DFT results

Si(100)-(2×1), with one H on each dimer atom, then modified (added HCl: 2.5 per nm²), recoil ejection of H from the surface, kick along the outward normal to the H atom, which has 1 H-Si bond to the surface and lies 0.32 Å below the highest atom, 1.18 nm² cell at 0 K by r²SCAN molecular dynamics (remark: this method missed its lab check on differences between elements' cohesive energies) => threshold recoil energy 4.06 eV, ratio of the threshold recoil energy to the frozen-atom removal energy 1.09
slab of Si$_{0.5}$Ge$_{0.5}$(100)-(2×1) with one Cl at each end of every surface dimer, recoil ejection of SiCl from the surface, kick along the outward normal to the group SiCl as a whole, which has 1 Si-Si and 2 Si-Ge bonds to the surface and whose Si lies 2.05 Å below the highest atom, 1.22 nm² cell at 0 K by r²SCAN molecular dynamics (remark: not checked against measurements; the threshold for a recoil of one of its atoms alone could be quite different) => threshold recoil energy 7.75 eV, ratio of the threshold recoil energy to the frozen-atom removal energy 1.34
initially bare TiN(100), then modified (added O: 2.8 per nm²), recoil ejection of TiO from the surface, kick along the outward normal to the group TiO as a whole, which has 5 Ti-N bonds to the surface and whose Ti lies 1.65 Å below the highest atom, 0.71 nm² cell at 0 K by r²SCAN molecular dynamics (remark: not checked against measurements; the threshold for a recoil of one of its atoms alone could be quite different) => threshold recoil energy 7.29 eV, ratio of the threshold recoil energy to the frozen-atom removal energy 0.98
(100) face of NiO with no adsorbed species, recoil ejection of O from the surface, kick along the outward normal to the O atom, which has 5 O-Ni bonds to the surface and is outermost, 1.38 nm² cell at 0 K by r²SCAN molecular dynamics (remark: not checked against measurements) => threshold recoil energy 7.27 eV, ratio of the threshold recoil energy to the frozen-atom removal energy 1.05